Calculated properties

compound & space group & theory & remark & formation energy [eV/atom] \\
\hline
tetragonal NaLaTi2O6 & P4/mmm & PBE & doubtful: it includes the strain energy of another functional's geometry & -3.0 \\